Compound; Symmetry; Functional; Result
Ir2WZn; Pmm2; DFT-r2SCAN; V/N 14.5 Å³/atom
Ag24P7RuTe32; P1; r2SCAN+rVV10; "crystallographic density Dx 6.29 g/cm^3; cohesion energy 2.89 eV/atom"